* monoclinic HfO2, La_Hf–F_O complex, charge +1, spin 1/2, on the O site with 3 Hf at a mean 2.08 Å, about C1 symmetry, nucleus: Hf with 7 O at 2.02 to 2.28 Å, 3.92 Å from the atom with the most spin: PBEsol on HSE06 geometries (remark: the isotropic part lacks core polarization) isotropic hyperfine coupling constant of ¹⁷⁷Hf 0.70 MHz, axial part (A∥ − A_iso)/2 of the ¹⁷⁷Hf hyperfine tensor 3.56 MHz